Computed values

RPBE ΔSCF on r2SCAN+rVV10 geometries run on distorted, bare (100) slab of cubic TaN, surface Ta atom (bonded to 5 N, and to O of the adsorbate; 0.3 Å below the adsorbate-free surface's top heavy atom; one of 2 alike) beside intact adsorbed MoO2Cl2, adsorbate coverage of 0.65 per nm² (remark: its lab check passed, but had no case like this; the thin slab distorts; the surface is metastable, as it has a lower form; the slab is probably too thin, so it may be 0.4 eV off) finished: core-level Ta 4f7/2 binding-energy shift (relative to the substrate's own line) = 0.16 eV